First-principles data

Q: What does PET-OMat-S (machine-learned potential) give for a substitutional Sn impurity at the Si site (Sn_Si) in Ag2SiS3 [Cmc21, no. 36] (site fraction 1/6)?
A: The ΔE_sub is 0.8 eV.

Task: estimate the HSE06 result for a substitutional Au impurity at the Pt site (Au_Pt) (next to 6 Mg and 3 Sc) in MgScPt [P31m, no. 157] (site fraction 1/18).
Answer: ΔE_sub 1.2 eV

Task: estimate the optB88-vdW result for a substitutional Cd impurity at the Au site (Cd_Au) (6-fold site) in Ca2Au9Sn [C2/m, no. 12] (site fraction 1/27) (remark: doubtful: it includes the strain energy of another functional's geometry).
Answer: ΔE_sub 0.3 eV

Task: estimate the HSE06 result for Hf substituting for Ti (14-fold site) in Ti10Sn7 [P-31m] (1 in 20) (remark: doubtful: it includes the strain energy of another functional's geometry).
Answer: ΔE_sub 0.1 eV

Q: What does HSE06 give for a substitutional Ta impurity at the vanadium site (Ta_V) in Ca3V2O8 [C2/m, no. 12] (site fraction 1/8) (remark: doubtful: the cell isn't fully relaxed)?
A: The ΔE_sub is -0.6 eV.

Task: estimate the r²SCAN result for a substitutional Hg impurity at the In site (Hg_In) (next to 1 P and 3 Sb) in In3Ga3PSb5 [Cm, no. 8] (site fraction 1/9).
Answer: ΔE_sub 0.9 eV

Q: What does PBEsol give for a substitutional Pb impurity at the Al site (Pb_Al) in Au5Ag4Al [P4/mmm, no. 123] (site fraction 1/4)?
A: The ΔE_sub is 2.6 eV.

Task: estimate the PBEsol result for Ti substituting for Cr in WMoCrC3 [P-6] (1 in 6).
Answer: ΔE_sub -0.2 eV

Task: estimate the vdW-DF3-opt2 result for Ga substituting for Si (site 1 of 2) in Ge3Si2C [P3m1] (1 in 18) (remark: doubtful: it includes the strain energy of another functional's geometry).
Answer: ΔE_sub 0.1 eV

Q: What does r²SCAN give for a substitutional Ru impurity at the Ir site (Ru_Ir) in Ti5TaIr2 [P-4m2, no. 115] (site fraction 1/8)?
A: The ΔE_sub is 1.3 eV.

Task: estimate the PBEsol result for a substitutional Nb impurity at the Hf site (Nb_Hf) (site 1 of 2) in Hf4Zr2C5 [R-3m, no. 166] (site fraction 1/12).
Answer: ΔE_sub 0.2 eV

Task: estimate the optB86b-vdW result for a substitutional Ga impurity at the B site (Ga_B) (6-fold site) in Ru2B3 [P63/mmc, no. 194] (site fraction 1/24) (remark: doubtful: it includes the strain energy of another functional's geometry).
Answer: ΔE_sub 2.1 eV

Q: What does optB88-vdW give for a substitutional vanadium impurity at the Au site in purple plague (AuAl2) [Fm-3m, no. 225] (site fraction 1/8) (remark: doubtful: it includes the strain energy of another functional's geometry)?
A: The ΔE_sub is 2.5 eV.

Q: What does vdW-DF2 give for a substitutional Pb impurity at the Al site (Pb_Al) in Ba3AlO5 [I4/mcm, no. 140] (site fraction 1/8)?
A: The ΔE_sub is 6.1 eV.

Q: What does LDA give for P substituting for N in Sr4In2N [I41/amd] (1 in 4) (remark: doubtful: it includes the strain energy of another functional's geometry)?
A: The ΔE_sub is 1.7 eV.

Q: What does mBEEF give for a substitutional W impurity at the Ti site (W_Ti) (site 1 of 3) in Ti5C3Si2 MAX phase (site fraction 1/20) (remark: doubtful: it includes the strain energy of another functional's geometry)?
A: The ΔE_sub is 1.5 eV.

Q: What does r2SCAN+SOC give for a substitutional Hg impurity at the In site (Hg_In) in Y5InGa2 [Fmmm, no. 69] (site fraction 1/4)?
A: The ΔE_sub is 0.1 eV.

Q: What does GAM give for Bi substituting for Te in AgHg2InTe4 [I-42m] (1 in 16) (remark: doubtful: it includes the strain energy of another functional's geometry)?
A: The ΔE_sub is 1.2 eV.

Task: estimate the r²SCAN result for a substitutional Ta impurity at the Ge site (Ta_Ge) (site 2 of 3) in IrGe4 [P3121, no. 152] (site fraction 1/24).
Answer: ΔE_sub 0.7 eV

Task: estimate the PBEsol result for a substitutional Mn impurity at the Ti site (Mn_Ti) in TiCoSi [P-62m, no. 189] (site fraction 1/9).
Answer: ΔE_sub 1.3 eV

Task: estimate the r²SCAN result for a substitutional Ga impurity at the Al site (Ga_Al) in Y3ZnAl2 [P4/mmm, no. 123] (site fraction 1/8).
Answer: ΔE_sub -0.4 eV

Q: What does r2SCAN+rVV10 give for a substitutional Sn impurity at the Ta site (Sn_Ta) (site 2 of 3) in Ta5Rh [P4/mmm, no. 123] (site fraction 1/20)?
A: The ΔE_sub is -0.2 eV.

Task: estimate the PBEsol result for a substitutional Sn impurity at the In site (Sn_In) (next to 11 Au and 1 In) in Au8In3 [C2/m, no. 12] (site fraction 1/9).
Answer: ΔE_sub 0.3 eV

Task: estimate the HSE06 result for a substitutional W impurity at the Ga site (W_Ga) in Ti2GaC MAX phase (site fraction 1/8) (remark: doubtful: it includes the strain energy of another functional's geometry).
Answer: ΔE_sub 3.4 eV

Task: estimate the vdW-DF3-opt1 result for a substitutional Zn impurity at the Al site (Zn_Al) in Ta2WAl [P4/mmm, no. 123] (site fraction 1/8).
Answer: ΔE_sub 0.3 eV

Task: estimate the r2SCAN+D3(BJ) result for a substitutional Zn impurity at the Ga site (Zn_Ga) in MgIn9Ga2 [P4/mmm, no. 123] (site fraction 1/4).
Answer: ΔE_sub 0.2 eV

Task: estimate the r2SCAN+rVV10 result for a substitutional Ga impurity at the Al site (Ga_Al) (next to 3 As and 1 Sb) in In5Al2As4Sb3 [Cm, no. 8] (site fraction 1/6) (remark: doubtful: it includes the strain energy of another functional's geometry).
Answer: ΔE_sub 0.3 eV

Q: What does r²SCAN give for La substituting for Th in K2BaThS4 [P2/m] (1 in 4)?
A: The ΔE_sub is 1.8 eV.

Task: estimate the PBEsol result for a substitutional Pb impurity at the In site (Pb_In) (site 3 of 3) in Ca2In8Sn [Cmmm, no. 65] (site fraction 1/24).
Answer: ΔE_sub 0.1 eV

Q: What does r²SCAN give for a substitutional Ti impurity at the Zr site (Ti_Zr) in MgZrAu6 [C2/m, no. 12] (site fraction 1/4)?
A: The ΔE_sub is 0.8 eV.

Task: estimate the HSE06 result for a substitutional Bi impurity at the Ge site (Bi_Ge) in SrMg6Ge2 [P4/mmm, no. 123] (site fraction 1/8).
Answer: ΔE_sub 0.0 eV

Q: What does r²SCAN give for a substitutional Cd impurity at the Au site (Cd_Au) in Ba3Au2Zn2As4 [P-3m1, no. 164] (site fraction 1/6)?
A: The ΔE_sub is 1.0 eV.